DFT results

PBEsol on HSE06 geometries gives substitutional Ni in cubic C (carbon) (Fd-3m) (charge -1, spin 3/2, about Td symmetry, nucleus: C with 4 C at 1.54 to 1.55 Å, 2.95 Å from the atom with the most spin, mean of 12 alike) an isotropic ¹³C hyperfine coupling a of 2.11 MHz, an axial ¹³C hyperfine coupling b (A∥ = a + 2b) of 0.38 MHz and a net spin on the atom (in its Voronoi cell) of 0.011 electrons. r2SCAN on HSE06 geometries gives Ni incorporated on the Si sublattice in 3C-silicon carbide (3C polytype, charge +1, spin 1/2, about C3v symmetry, nucleus: C with 4 Si at 1.89 Å, 4.78 Å from the atom with the most spin, mean of 3 alike) (remark: in a test radical the isotropic part was over 25% off the all-electron value) an isotropic ¹³C hyperfine coupling a of 7.01 MHz and an axial ¹³C hyperfine coupling b (A∥ = a + 2b) of 1.27 MHz. r2SCAN on HSE06 geometries predicts that a complex of a missing B atom and C incorporated on the N sublattice in zinc-blende boron nitride (charge -1, spin 1/2, about Cs symmetry, nucleus: C with 3 B at 1.56 Å, part of the defect, 2.75 Å from the atom with the most spin) (remark: in a test radical the isotropic part was over 25% off the all-electron value) has an isotropic ¹³C hyperfine coupling a of 1.86 MHz and an axial ¹³C hyperfine coupling b (A∥ = a + 2b) of -5.43 MHz. r2SCAN on HSE06 geometries predicts that a complex of Ta incorporated on the Hf sublattice and C incorporated on the O sublattice in ferroelectric orthorhombic hafnium oxide (charge 0, spin 1/2, on the O site with 3 Hf at a mean 2.10 Å, about C1 symmetry, nucleus: C with 1 Ta at 1.96 Å and 2 Hf at 2.23 to 2.24 Å, part of the defect and with the most spin) (remark: this charge is never the stable one; the electron may be partly the host's own; in a test radical the isotropic part was over 25% off the all-electron value) has an isotropic ¹³C hyperfine coupling a of 84.9 MHz and an axial ¹³C hyperfine coupling b (A∥ = a + 2b) of 55.3 MHz. DD-PBE0 on HSE06 geometries predicts that a complex of Zn incorporated on the Al sublattice and C incorporated on the N sublattice in 2H-aluminum nitride (charge -1, spin 1/2, about C3v symmetry, nucleus: C with 3 Al at 1.91 Å and 1 Zn at 2.12 Å, part of the defect and with the most spin) has an isotropic ¹³C hyperfine coupling a of 22.6 MHz, an axial ¹³C hyperfine coupling b (A∥ = a + 2b) of 52.2 MHz and a net spin on the atom (in its Voronoi cell) of 0.595 electrons.